DFT results

Task: estimate the r²SCAN result for LiHBrI (Pm).
Answer: ⟨dNN⟩ (Li site, 10-fold coordination) 3.431 Å